Calculated properties

formula, space group, system, method, remark, result
beta-Ga2O3, C2/m, "vacancy–Ti defect pair (Va_Ga–Ti_Ga), charge 0, spin 1, on the Ga site with 4 O at a mean 1.84 Å and the Ga site with 4 O at a mean 1.84 Å, about C2h symmetry, nucleus: Ti with 6 O at 1.96 to 1.97 Å, part of the defect, 3.71 Å from the atom with the most spin", DFT-HSE06, transition-metal guests' couplings missed their lab check, ⁴⁷Ti Fermi contact term a_iso 0.07 MHz; dipolar hyperfine constant T for ⁴⁷Ti (A∥ = a_iso + 2T) -0.09 MHz
gas-phase reaction ScF3 → ScF2 + F, -, -, r2SCAN-D4//PBE0-D3(BJ), not checked against measurements, bond dissociation energy at 298 K (as an enthalpy) 655.9 kJ/mol
a Si dangling bond (backed by three Si) near the interface of SiO2 on Si0.75Ge0.25(001) strained to Si, -, "0.8 Å into the Si0.75Ge0.25 from interface 2, total charge 0, reaction: Si• + HF → Si-F + H", r2SCAN+rVV10, "one path at one site in one model; the released atom ends up bonded, not free; the products have a lower arrangement; not checked against measurements", reverse energy barrier 1.38 eV; energy of the final state relative to the initial state -0.34 eV
Cu, Fm-3m, "free-standing [111] nanowire (d = 1.27 nm), 69-atom repeat unit", RPBE on rescaled r2SCAN geometries, this method missed its lab check on elements' work functions, workfunction ϕ 4.13 eV
H at an interstitial site in amorphous In-Ga-Zn oxide (In:Ga:Zn = 5:1:6 at. ratio), -, "q = +1, H attached to an O that binds Zn at 2.10 Å, In at 2.25 Å and In at 2.32 Å, with the second-nearest O 2.27 Å from H", DFT-r2SCAN, a learned potential made the glass; this method's wavenumbers just missed their lab check, harmonic O-H stretching frequency 3602 1/cm; O–H bond length 0.973 angstrom; net charge on H by Bader partitioning 0.56 e
F_O defect in amorphous InGaZnO4 with a low mass density of 5.24 g cm⁻³, -, "O site, d(O–Zn) = 1.86, 1.89 Å and d(O–In) = 2.05 Å in the pristine structure, E_F = E_CBM, chemical potentials from ½F2 and ½O2", DFT-HSE06, a learned potential made the glass; not checked against measurements; one site in one model; includes a lasting rearrangement of the glass, charged-state formation energy (q = -1) 0.33 eV
a-Ga-Zn-O (cation ratio Ga:Zn = 5:1), -, "Ga atom (bonded to 4 O; 3.76 Å from the defect) at interstitial H (charge -1; as H on metal; nearest metals Ga at 1.7 Å, Ga at 2.0 Å, Ga at 2.5 Å, Zn at 2.9 Å and Ga at 3.1 Å)", DFT-r2SCAN, "not checked against measurements; a learned potential made the glass; usually not the lowest form at this charge; without the cell's charged background, about 0.2 eV higher per unit of positive charge; with the core hole its sign may differ", initial-state Ga 1s core-level binding energy shift relative to the Ga average in the defect-free film 0.06 eV; initial-state Ga 1s core-level binding energy shift relative to the same atom in the defect-free structure -0.09 eV
"stepped (000-1) surface of 4H-SiC (bilayer step height), all other surface sites capped by H", -, "reaction N2(g) → N2* (addition to dangling bonds; one N atom bonds to each site) at two neighbouring atoms of a step's edge (bare Si and bare Si), 2.62 nm² supercell", r2SCAN+rVV10, a structure isn't fully relaxed; its electronic state is in doubt, "ZPE(TS) − ZPE(separated reactants) 0.02 eV; ZPE shift of the initial-state adsorption energy (before reaction) 0.02 eV; ZPE contribution to the overall reaction energy, from the separated reactants to the product 0.08 eV"
a-Ga-Zn-O (cation ratio Ga:Zn = 2:1), -, "O atom (bonded to 2 Ga and 1 Zn; 1.91 Å from the defect) at interstitial H (charge -1; as a hydroxyl; nearest metals Ga at 2.5 Å, Ga at 2.5 Å, Zn at 2.9 Å, Ga at 3.0 Å and Ga at 3.2 Å)", DFT-r2SCAN, "not checked against measurements; a learned potential made the glass; metals trap two of the electrons, and in HSE06 such forms are almost never as stable as charge +1; includes a lasting rearrangement of the glass; without the cell's charged background, about 0.2 eV higher per unit of positive charge; with the core hole its sign may differ", initial-state O 1s core-level binding energy shift relative to the O average in the defect-free film 0.20 eV; initial-state O 1s core-level binding energy shift relative to the same atom in the defect-free structure 0.37 eV
"AlMe2(OiPr) adsorbed on hydroxylated monoclinic HfO2(-111), with 2.3 terminal OH, 2.3 bridging OH and 2.3 H2O per nm²", -, "molecular adsorption, coverage 0.76 nm⁻²", RPBE-D3//r2SCAN+rVV10, "not checked against measurements; counts from the monomer, though the vapour can be largely dimers", adsorption energy (negative if bound) -1.80 eV
5-layer stack of WS2 in AbA BcB CbC AcA CbC stacking, -, "site letters run upward through the stack, cations lowercase and anions uppercase", r2SCAN+rVV10, not checked against measurements, computed band gap 1.25 eV
"Li and B co-doped wurtzite ZnO (8.33% and 8.33% of cation sites, respectively)", -, "0 GPa, Zn40Li4B4O48 quasirandom supercell, single configuration", DFT-r2SCAN, not checked against measurements, thickness-mode electromechanical coupling coefficient kt² 10.2 %
a-In2O3, -, "In atom (bonded to 5 O at 2.09 to 2.22 Å), melt-quench model no. 1, without defects", r2SCAN with semicore states, "such values missed their lab check, which had only other elements; a learned potential made the glass", ¹¹⁵In nuclear quadrupole coupling constant (C_Q) 220 MHz
reactant-complex minimum on the gas-phase potential energy surface for SiCl(CH3)3 + HOSiH2OSiH2OH → Si(CH3)3(OSiH2OSiH2OH) + HCl, -, singlet; second reactant: a molecular model of a pair of neighbouring silanols; surface modeled: silica, ωB97X-D3(BJ), -, separation of the hydrogen and chlorine atoms between which the reaction forms a bond 2.44 angstrom; Mayer bond order for the hydrogen–chlorine bond established in the course of the reaction 0.06
separation of gas-phase B(OH2) into neutral B and H2O fragments, -, -, B2GP-PLYP-D3(BJ)//ωB97X-D3(BJ), not checked against measurements; the neutral has a lower form, BDE(0 K) 0.17 eV
reaction Al(iPr-amd)Cl2* → AlCl2* + iPr-amd* on Al-terminated θ-CuAl2(001), -, "iPr-amd: N,N'-diisopropylacetamidinate", harmonic transition-state theory on rev-vdW-DF2, this method missed its lab check on barriers, "log10(k_f/s⁻¹) at 200 °C 3.8; log10(k_f/s⁻¹) at 300 °C 5.6; log10(k_f/s⁻¹) at 400 °C 6.9; log10 of the reverse rate constant in s⁻¹ at 300 °C, per site at unit coverages 2.5; log10 of the reactive sticking probability at 300 °C -5.1"